Calculated properties

formula & symmetry & method & volume [Å³/atom] \\
\hline
WTa3C2As2 & P3m1, trigonal & r²SCAN & 14.0 \\